Calculated properties

DFT (r2SCAN) run on an N dangling bond (backed by two Si) with added H near the interface of nitrided SiO2 on Si0.75Ge0.25(110) strained to Si, 0.2 Å into the Si0.75Ge0.25 from interface 2 (remark: one site in one model; shallow levels aren't counted; a lower structure may be missing) finished: charge state stable throughout the band gap of Si0.75Ge0.25 = 0.00 e
HISS run on O vacancy with added 2 H near the interface of HfO2/SiO2 on Si0.75Ge0.25(001) strained to Si, within the amorphous SiO2 network, 0.1 Å beyond interface 1, where the upper (001) surface of Si0.75Ge0.25 joins it (remark: one site in one model; shallow levels aren't counted) finished: charge state stable throughout the band gap of Si0.75Ge0.25 = 0.00 e